Simulation summary

MnIr (110) on ZnSe (110)
functional: r2SCAN+rVV10 with HSE06 band edges
remark: this method failed a lab check: a barrier's change between two metals on one substrate
electron barrier: 0.54 eV
hole barrier: 1.81 eV

P63/mmc Dy(10-10) on F-43m GaAs(100)
functional: r2SCAN+rVV10 with HSE06 band edges
remark: this method failed a lab check: a barrier's change between two metals on one substrate; 4f levels left out
electron barrier: 0.70 eV
hole barrier: 0.61 eV
lab value: Dy on GaAs: Schottky barrier for electrons 0.85 eV (single crystal, (100) face, n-type, I-V)